Simulation summary

When Mn on Li's site in ferroelectric LiNbO3 (R3c) is calculated with HSE (remark: this charge state isn't settled), the closest manganese–oxygen distance, charge state +6 is 1.85 Å, the Mn off-site displacement, q = +6 is 0.37 Å, the closest manganese–oxygen distance, charge state +5 is 1.85 Å, the Mn off-site displacement, q = +5 is 0.33 Å, the closest manganese–oxygen distance, charge state +4 is 1.85 Å and the Mn off-site displacement, q = +4 is 0.30 Å.